trigonal Cd$_{3}$Br$_{2}$ (P$\bar{3}$m1) by r2SCAN+rVV10 → magnetization M 0.00 μB per atom
NbVIn2C (R3m) by r2SCAN meta-GGA → magnetization M 0.00 μB per atom
orthorhombic Mg$_{3}$Pd$_{5}$ (Pbam) by r2SCAN meta-GGA → magnetization M 0.00 μB per atom
tetragonal Hf$_{2}$GeO$_{6}$ (I4$_{1}$/a) by r2SCAN meta-GGA → magnetization M 0.00 μB per atom
monoclinic GeO (P2$_{1}$/c) by vdW-DF3-opt2 → magnetization M 0.00 μB per atom
rhombohedral TlGaO$_{2}$ (R32) by r2SCAN+rVV10 → magnetization M 0.00 μB per atom
tetragonal VPt (P4/mmm) by DFT (PBE) → magnetization M 0.00 μB per atom
tetragonal Nd$_{2}$Cu$_{2}$Cd (P4/mbm) by r2SCAN meta-GGA (remark: 4f moments left out) → magnetization M 0.00 μB per atom
cubic MgIrSb (F$\bar{4}$3m) by r2SCAN meta-GGA → magnetization M 0.00 μB per atom
monoclinic LiSr$_{2}$IO$_{6}$ (C2/m) by r2SCAN meta-GGA → magnetization M 0.00 μB per atom
orthorhombic ScOBr (Pmmn) by HSE06+D3 → magnetization M 0.00 μB per atom
tetragonal Cu$_{2}$HgI$_{4}$ (P$\bar{4}$2m) by HSE06+D3 → magnetization M 0.00 μB per atom